Calculated properties

Within DFT (r2SCAN), rhombohedral Cr-Rh-Pd compound CrRh<sub>2</sub>Pd [R-3m] is found to have a site-averaged Cr spin moment (incl. induced contributions) of 1.78 μ_B.